Simulation summary

formula	case	method	remark	change in formation energy at a hydrostatic volume change of -1.5% (charge +1, Fermi level at the valence band top) [meV]	change in formation energy at a hydrostatic volume change of +1.5% (charge +1, Fermi level at the valence band top) [meV]	change in formation energy at -2% biaxial strain in the (001) plane (charge +1, Fermi level at the valence band top) [meV]	change in formation energy at +2% biaxial strain in the (001) plane (charge +1, Fermi level at the valence band top) [meV]	change in formation energy at -1% strain under uniaxial stress along [100] in the most favourable orientation (charge +1, Fermi level at the valence band top) [meV]	change in formation energy at +1% strain under uniaxial stress along [100] in the most favourable orientation (charge +1, Fermi level at the valence band top) [meV]
AlN	defect pair of a substitutional hafnium impurity at the aluminum site and a substitutional zirconium impurity at the aluminum site, in its lowest form at each charge	HSE06	not checked against measurements	358	-345	594	-646	79	-127